We ran RPBE on Lu<sub>6</sub>TaNbO<sub>14</sub> (lutetium tantalum niobium oxide) (C2/m) (remark: doubtful: it includes the strain energy of another functional's geometry) and found that its mixing energy relative to Lu<sub>3</sub>NbO<sub>7</sub> and Lu<sub>3</sub>TaO<sub>7</sub> in the Cmcm structure is 0.126 meV per atom.